{"formula": "Ta3W2Mo intermetallic", "sg": "P4/mmm, #123", "xc": "EAM (force field)", "remark": "without LO-TO splitting", "highest phonon wavenumber at q = 0 (without LO–TO splitting) [cm⁻¹]": 203}
{"formula": "In5GaP2Sb4", "sg": "Cm, #8", "xc": "r²SCAN", "lattice parameter a [Å]": 23.06, "unit-cell edge length b [Å]": 4.430, "lattice parameter c [Å]": 7.686}
{"formula": "Sc2Se", "sg": "P-3m1", "case": "P substituting for Se, 1 in 9", "xc": "r2SCAN+SOC", "remark": "doubtful: it includes the strain energy of another functional's geometry", "ΔE_sub [eV]": 0.43}
{"formula": "magnesium mercury zinc selenide MgHgZn2Se4", "sg": "Cm, #8", "xc": "HSE", "bulk modulus [GPa]": 54}
{"formula": "Nb8V intermetallic", "sg": "I4/mmm, #139", "case": "W_Nb center (14-fold site), dopant: W, 4.17%", "xc": "GGA-PBEsol", "DOS within ~0.4 eV of E_F [states/eV per atom]": 1.373}
{"formula": "LaY4Au5 intermetallic", "case": "thin film exposing the (110) face, ≈10 Å thick, Au → Ni substitution at the outermost Au sites", "xc": "GGA-PBEsol", "average nearest-neighbor distance ⟨d_NN⟩ [Å]": 2.778, "separation of the outermost nuclei along the surface normal [Å]": 7.809, "separation between a replacement atom and the closest atom in the rest of the thin film [Å]": 2.674}
{"formula": "9R Li", "case": "(0001) face, 14.9 Å thick layer", "xc": "r²SCAN", "average nearest-neighbor distance ⟨d_NN⟩ [Å]": 3.031, "z_max − z_min of the slab's atomic positions [Å]": 12.54, "shortest interatomic distance d_min [Å]": 3.008}
{"formula": "BaAg2SiSe2Te2", "sg": "C2, #5", "xc": "r²SCAN", "lattice parameter a [Å]": 10.16, "unit-cell edge length b [Å]": 8.551, "lattice parameter c [Å]": 7.281}
{"formula": "Ti3Mo2 intermetallic", "case": "thin film exposing the (0001) face, roughly 9 Å in thickness, corresponding to a {111} face of the cubic parent", "xc": "HSE12s", "workfunction [eV]": 3.60}
{"formula": "ordered PtS1.5Se0.5", "sg": "C2/m, #12", "case": "freestanding sheet, 2L", "xc": "r2SCAN+D3(BJ)", "electron effective mass [mₑ]": 0.51}
{"formula": "stannite-type Ag2ZnSnS4", "case": "Ca_Ag center, 1 in every 8 substituted", "xc": "GGA-PBEsol", "calculated HOMO-LUMO energy gap ΔE_HL [eV]": 0.000}
{"formula": "FeRh2Al8 intermetallic", "sg": "Immm, #71", "xc": "MACE-MPA-0 (machine-learned potential)", "remark": "not the ground state", "minimum optical phonon frequency ω_min at the Γ point (imaginary modes negative) [cm⁻¹]": -58.96}
{"formula": "IrCo", "sg": "Pnma", "xc": "HSE", "remark": "doubtful: it includes the strain energy of another functional's geometry", "heat of formation [eV per atom]": 0.03}
{"formula": "CdZnTe2", "sg": "Cm", "xc": "HSE", "lattice parameter a [Å]": 16.71, "unit-cell edge length b [Å]": 4.471, "lattice parameter c [Å]": 15.55, "∠(a, c) of the conventional cell [deg]": 118.0}
{"formula": "TiMo2SiC4", "sg": "P3m1, #156", "case": "(11-20) face, 8.3 Å thick layer", "xc": "GGA-PBEsol", "ionization potential (IP) [eV]": 4.31}
{"formula": "scheelite-type BaMoO4", "sg": "I41/a", "case": "(001) surface, 9.5 Å film", "xc": "GGA-PBEsol", "CBM depth below vacuum [eV]": 3.02}